Simulation summary

formula, system, method, remark, result
surface step HCOOH* + O* → HCOO* + OH* on an Mo(110) slab carrying 6.2 preadsorbed O atoms per nm², supercell area of 1.12 nm², r²SCAN+rVV10//rev-vdW-DF2, "the same calculation in rev-vdW-DF2 missed its lab check on clean surfaces' barriers; the layer rearranges into a higher form than its reference, and a lower one may exist", "reaction barrier referenced to the separately adsorbed reactants 0.15 eV; ETS − E(separately adsorbed products) 0.57 eV; transition-state destabilisation relative to the clean surface, both energies referenced to the gas (positive = less stable) 0.72 eV"
reaction Rh(acac)* + H* → Rh* + Hacac* on Rh(111), "Hacac: acetylacetone (enol), acac: acetylacetonate", optB88-vdW//rev-vdW-DF2, "the same calculation in rev-vdW-DF2 missed its lab check; the saddle is only one stage's, and another may be higher; DFT didn't follow the whole path", reaction barrier referenced to the separately adsorbed reactants 1.16 eV
the reaction H2* + O* → OH* + H* on Ru(10-15) precovered with 8.9 O per nm², 1.35 nm² cell, optB88-vdW//rev-vdW-DF2, "the same calculation in rev-vdW-DF2 missed its lab check on clean surfaces' barriers; the layer rearranges into a higher form than its reference, and a lower one may exist; the search may have missed a lower arrangement of the layer", "reaction barrier referenced to the separately adsorbed reactants 0.44 eV; ETS − E(separately adsorbed products) 1.25 eV; transition-state destabilisation relative to the clean surface, both energies referenced to the gas (positive = less stable) 1.23 eV"
reaction CHCHCHCCHCO* + O* → CCHCHCCHCO* + OH* on the Ir(111) surface, -, rev-vdW-DF2, this method missed its lab check, reaction barrier referenced to the separately adsorbed reactants 1.70 eV
the reaction TaI5* + Si* → TaI4* + SiI* on Si-terminated TaSi2(10-12), -, rev-vdW-DF2, "this method missed its lab check; a lower path, on which other bonds change too, may exist; the barrier may be far too high, as the path may not begin at the reactant's lowest pose", reaction barrier referenced to the separately adsorbed reactants 0.95 eV
reaction ScCp2* + H* → Sc(Cp)* + CpH* on Al/Sc-terminated Al3Sc(111), -, optB88-vdW//rev-vdW-DF2, "the same calculation in rev-vdW-DF2 missed its lab check; only an estimate, as no saddle converged", reaction barrier referenced to the separately adsorbed reactants 1.35 eV
reaction TiCpCl3* + SiCl3* → TiCpCl2* + SiCl4* on Si-terminated C54-TiSi2(111), -, rev-vdW-DF2, this method missed its lab check; DFT didn't follow the whole path; further bonds break past the saddle, reaction barrier referenced to the separately adsorbed reactants 0.56 eV
HCl* + O* → OH* + Cl* step on the Si-terminated (10-12) facet of NbSi2, -, RPBE//rev-vdW-DF2, the surface itself rearranges, reaction barrier referenced to the separately adsorbed reactants 0.25 eV
reaction Ni(CH2CHCH2)(Cp)* + H* → Ni(Cp)* + CH3CHCH2* on Ni(111), -, r²SCAN+rVV10//rev-vdW-DF2, "the same calculation in rev-vdW-DF2 missed its lab check; the path may rise further; a much lower path may exist; only an estimate, as no saddle converged", reaction barrier referenced to the separately adsorbed reactants 1.15 eV
Langmuir–Hinshelwood reaction O* + H2O* → 2 OH* on Cu(111), -, rev-vdW-DF2, this method missed its lab check; a lower minimum lies just before the saddle; the top lies below the separated reactants or products, reaction barrier referenced to the separately adsorbed reactants -0.06 eV